Simulation summary

[DFT (PBEsol)] calcium iridium zinc germanide (Ca2Ir4ZnGe3) (C222), Sb-for-Ge substitution (5-fold site), sublattice concentration 1/9: substitutional energy = 0.7 eV
[HSEsol] Tl2HSBr, (100) film, about 12 Å thick (on the ordered crystal's own axes), with K for the outermost Tl: EA = 2.5 eV